Simulation summary

Formula  Symmetry  System  Method  Remark  Result
V2MnFe  P4/mmm  -  PBE  -  calculated band gap 0.00 eV
(001) LaTiGe2 surface  Cmcm  8.3-Å-thick slab  r2SCAN  -  work function 3.37 eV
SnHf2TiO8  P3m1  -  MS2  doubtful: it includes the strain energy of another functional's geometry  energy of mixing from SnHf3O8 and SnTi3O8 in the P3m1 structure -1.814 meV/atom
cubic PTO  -  -  RPBE  -  calculated band gap 1.72 eV
ordered GaSe0.5S0.5  -  neutral S on the Se site (S_Se) in a sheet, 32 atoms/cell  HSE06  -  electron affinity 3.32 eV
(11-20) HfZrCN surface  R3m  6.5-Å-thick slab  r2SCAN  doubtful: it includes the strain energy of another functional's geometry  surface energy 3.27 J/m²
NiAl  Pmmn  (001) surface, 15.3 Å film  PET-OMat-S (machine-learned potential)  -  surface energy 1.20 J/m²
(010) 1T''-niobium ditelluride surface  -  3.6-Å-thick slab  PET-OMAD-S (machine-learned potential)  -  surface energy 0.63 J/m²
ordered Zn0.5Cd0.5Ge0.5Si0.5O3  R3  Ga atom occupying a Si lattice site (Ga_Si), 1/4 substitution  PBE+D3  -  net spin moment of the cell 0.996 μB; largest spin moment on one atom 0.098 μB
Sb2STe2  R3m  -  PET-OMAD-S+D3(BJ) (machine-learned potential)  without LO-TO splitting  top optical phonon 213 cm⁻¹
(010) HgPb2Sn surface  Cm  3.4-Å-thick slab  PBE  doubtful: it includes the strain energy of another functional's geometry  surface energy 0.32 J/m²
(11-20) ZrTiNbN3 surface  P3m1  6.2-Å-thick slab  MACE-MPA-0 (machine-learned potential)  -  surface energy 2.11 J/m²
Fe3C  -  (100) film, about 8 Å thick, with Os for the outermost Fe  PW91  -  density of states within about 0.2 eV of the Fermi level 1.230 states/eV per atom
TiSnO4  I-4m2  -  PBEsol  -  energy of formation -2.39 eV per atom
(100) CoNi2Si6 surface  I4/mmm  7.6-Å-thick slab  PBE  -  mean distance to the nearest neighbour 2.322 Å; distance between the film's outermost nuclei 5.865 Å; shortest distance between two atoms 2.272 Å
STO (SrTiO3)  R3m  neutral Sr vacancy defect (Vac_Sr), 35 atoms/cell  PBEsol  doubtful  net spin moment of the cell 1.983 μB
(010) MnFe2Co surface  Imm2  4.0-Å-thick slab  r2SCAN  doubtful: it includes the strain energy of another functional's geometry  surface energy 2.20 J/m²
C15 HfZn2  Fd-3m  Sc substituting for Hf, 1 in 8  vdW-DF-cx  -  density of states within about 0.4 eV of the Fermi level 0.885 states/eV per atom
GaAlP2  R3m  neutral P vacancy (next to 1 Al and 3 Ga), under +4.5% of biaxial strain in the (0001) plane ({111} on the underlying cubic axes), 28-atom cell  PBEsol  -  mean outward shift of the defect site's first shell of neighbours -0.063 Å; largest shift of a host atom 0.537 Å
vanadium diboride (VB2)  -  (11-20)-oriented film, thickness ≈ 8 Å  PBE  -  lattice constant a 3.029 Å; lattice constant b 5.190 Å; mean distance to the nearest neighbour 1.899 Å; height between the outermost atoms 6.045 Å
(010) ordered Hf0.5Zr0.5O2 surface  Pc  5.2-Å-thick slab  r2SCAN  -  mean distance to the nearest neighbour 1.995 Å; distance between the film's outermost nuclei 4.500 Å; shortest distance between two atoms 1.993 Å
indium(III) antimonide (InSb)  -  (010)-oriented film, roughly 9 Å in thickness, outermost Sb sites occupied by Bi  LDA  -  calculated band gap 0.00 eV
LiBiO3  R-3c  (11-20) surface, 10.9 Å film  PBE  -  mean distance to the nearest neighbour 1.970 Å; distance between the film's outermost nuclei 10.32 Å; shortest distance between two atoms 1.879 Å
calcium selenate (CaSeO4)  P6222  neutral Ca vacancy defect (Vac_Ca), supercell size: 36 atoms, reference: pure elements  PBEsol  doubtful  defect formation energy 11.58 eV